a constant relaxation time in r2SCAN with spin-orbit coupling predicts that AgPaSe3 (Cmcm, #63) (temperature: 300) has a thermopower of the undoped material at 300 K of 106 uV/K.

a constant relaxation time in r2SCAN with spin-orbit coupling predicts that SrSn2Sb2 (R-3m, #166) (temperature: 300) has a thermopower of the undoped material at 300 K of -72 uV/K.